Simulation summary

Within hybrid DFT (HSE06), MgCd3SeTe3 [P3m1] (+1.5% uniaxial strain along [11-20], other dimensions held) is found to have a lowest zone-center optical phonon frequency (negative if imaginary) of 26.48 1/cm. Within DFT (r2SCAN), HgCd3O4 [Pmmm] (on the lattice of MnCd3O4) is found to have a mean nearest-neighbor separation of 2.296 Å and a ⟨d⟩ from the Hg site to its 6 NNs of 2.356 Å. Within PET-MAD-S 1.6+D3(BJ) (machine-learned potential), ZnAsS3 [C2/m] (+1.5% biaxial strain in the (001) plane) is found to have a strain energy of 4.150 meV atom⁻¹ and a ⟨σ∥⟩ (tension positive) of 2.088 GPa. V5MoNi2 [P-4m2] was studied in DFT (PBEsol), where its bulk modulus B equals 226 GPa. ordered SnPbS0.5Se1.5 [R3m] was studied in HSEsol (remark: doubtful: the gap is so narrow that the bands may be crossed or inverted), where its calculated lowest direct bandgap equals 0.069 eV. Within PET-OMat-S (machine-learned potential), HgSnAsSb [R3m] is found to have a Voigt–Reuss–Hill shear modulus of 12.89 GPa, a Young's modulus (Voigt–Reuss–Hill average) of 34.56 GPa, a second-order elastic constant C11 of 70.66 GPa, a second-order elastic constant C12 of 34.25 GPa, a second-order elastic constant C13 of 17.37 GPa and a second-order elastic constant C33 of 54.09 GPa. Co3AgC [Pm-3m] was studied in DFT (r2SCAN) (remark: doubtful), where its lowest zone-center optical phonon frequency (negative if imaginary) equals 138.5 1/cm. Within rigid-ion Morse (force field), ordered Zn2Sn0.5Si0.5O4 [I-4] is found to have a mean atomic volume of 12.4 A^3/atom.